Simulation summary

| compound | symmetry | theory | mean atomic volume [Å^3/atom] |
|---|---|---|---|
| Pt-Zn-Ga compound PtZnGa | P4_2/mmc | DFT-r2SCAN | 17.2 |